r2SCAN predicts that a Zn atom (bonded to 5 O; 2.62 Å from the defect) at interstitial H (charge -1; as a hydroxyl; nearest metals Zn at 2.6 Å, In at 2.7 Å, In at 2.7 Å, Ga at 3.0 Å and Ga at 3.3 Å) in low-density a-InGaZnO<sub>4</sub> (ρ = 5.24 g/cm³) (remark: not checked against measurements; a learned potential made the glass; metals trap two of the electrons, and in HSE06 such forms are almost never as stable as charge +1; includes a lasting rearrangement of the glass; without the cell's charged background, about 0.2 eV higher per unit of positive charge; with the core hole its sign may differ) has an initial-state Zn 1s binding-energy shift (relative to its element's mean in the defect-free film) of 0.35 eV and an initial-state Zn 1s binding-energy shift (relative to the same atom without the defect) of 0.38 eV. ωB97M-V/SMD//B3LYP-D4 gives the scission of the Si-N bond of SiF<sub>3</sub>-NH<sub>2</sub> (a Si3N4 model cluster) by HF<sub>2</sub>⁻ in aqueous solution (3 additional H2O treated explicitly, etchant at 1 mol dm⁻³, associative route as a second alternative to the lowest found) (remark: this method missed its lab check; rough, as a constrained structure stands in for a saddle; ωB97M-V's Si-N barriers are far below those from measured etch rates) a Gibbs energy barrier at 25 °C (largest rise from the reactants or any minimum reached first) of 60.5 kJ/mol.